DFT results

MACE-MPA-0 (machine-learned potential) gives SrScAs(100) (No. 139) (film thickness 4.4 Å) a surface energy per unit area of 0.7 J/m².